Calculated properties

binary-encounter-Bethe (BEB) theory on G0W0 levels//ωB97X-D3(BJ) predicts that gaseous AlMe(NCO) (name: (isocyanato)(methyl)aluminium) (remark: not checked against measurements) has a Maxwell-averaged electron ionisation rate coefficient ⟨σv⟩ at Te = 2 eV of 4.2e-16 m³/s, a Maxwell-averaged electron ionisation rate coefficient ⟨σv⟩ at Te = 3 eV of 2.8e-15 m³/s, a Maxwell-averaged electron ionisation rate coefficient ⟨σv⟩ at Te = 5 eV of 1.6e-14 m³/s and a Maxwell-averaged electron ionisation rate coefficient ⟨σv⟩ at Te = 10 eV of 7.9e-14 m³/s. binary-encounter-Bethe (BEB) theory on Hartree-Fock orbitals with an ωB97M-V threshold gives gaseous FeBr(CO) (name: bromo(carbonyl)iron) (remark: not checked against measurements) a Maxwell-averaged electron ionisation rate coefficient ⟨σv⟩ at Te = 2 eV of 3.2e-16 m³/s. binary-encounter-Bethe (BEB) theory on Hartree-Fock orbitals with an ωB97M-V threshold predicts that gaseous Co(iPr-amd) (name: (N,N'-diisopropylacetamidinato)cobalt) (remark: not checked against measurements; Hartree-Fock's electronic state differs from DFT's, so it's rougher) has a Maxwell-averaged electron ionisation rate coefficient ⟨σv⟩ at Te = 2 eV of 2.1e-15 m³/s and a Maxwell-averaged electron ionisation rate coefficient ⟨σv⟩ at Te = 3 eV of 9.6e-15 m³/s. binary-encounter-Bethe (BEB) theory on G0W0 levels//ωB97X-D3(BJ) predicts that gaseous OsCl (name: osmium monochloride) (remark: not checked against measurements) has a Maxwell-averaged electron ionisation rate coefficient ⟨σv⟩ at Te = 2 eV of 8.2e-16 m³/s, a Maxwell-averaged electron ionisation rate coefficient ⟨σv⟩ at Te = 3 eV of 4.9e-15 m³/s, a Maxwell-averaged electron ionisation rate coefficient ⟨σv⟩ at Te = 5 eV of 2.4e-14 m³/s and a Maxwell-averaged electron ionisation rate coefficient ⟨σv⟩ at Te = 10 eV of 9.9e-14 m³/s.